First-principles data

Compound	Space group	Method	Result
Zn5HgTe6	P31m	DFT-PBEsol	formation energy -0.35 eV/atom
alpha-FeSi2	-	DFT-r2SCAN	density of states within about 0.4 eV of the Fermi energy 0.384 states/eV per atom